crystal  symmetry  case  theory  remark  density of states within about 0.2 eV of the Fermi energy [states/eV per atom]
(100)-oriented NiTiSi2 surface  Pmn21  3.8 Å slab  DFT-LDA  -  0.591
ZrN  -  (10-10) film, about 11 Å thick, with P for the outermost N  DFT-LDA  doubtful  0.359